Calculated properties

Formula; Space group; System; Theory; Remark; Volume [Å³/atom]
InSc2Al4N7; R3m; -; r²SCAN; -; 12.3
Pb3HgTe4; P4/mmm; at 8 GPa; PBEsol; -; 28.0
NiAg4Cu3; C2/m; -; r²SCAN; -; 14.3
NbCu7; Fm-3m; -; PET-OMat-S (machine-learned potential); -; 13.0
HfMn2As2; I4/mmm; biaxial ε_∥ = -0.5%, (110) plane; r²SCAN; -; 14.7
CoNi2Sn3; P-3m1; -; HSE06; doubtful: it relaxed to a cell whose proportions differ from the given one's by over 8%; 15.5
C4H9PO4S; Pc; +1% [001] uniaxial strain; rVV10; -; 10.8
KCaClBr2; Cmcm; -; PBEsol; -; 29.7
Hf2PdSb3; P-4m2; -; BLYP; -; 23.9
TiCoCuIr; F-43m; -; PBEsol; -; 12.8
CdI2-type zirconium(IV) telluride; -; +1.6% [1-100] uniaxial strain; rev-vdW-DF2; -; 30.2
ordered PbS0.625Se0.375; C2/m; C2/m-type order, 46% pairs of dissimilar atoms; PBEsol; -; 26.7